Computed values

compound  case  method  d(Al–C) at the TS (bond cleaved) [angstrom]  lower limit of the transition-state imaginary frequency [cm-1]
clean (111) surface of Ag  reaction AlMe3 → AlMe2* + Me* (dissociative adsorption), in-plane supercell area 1.15 nm²  r2SCAN+rVV10  3.17  45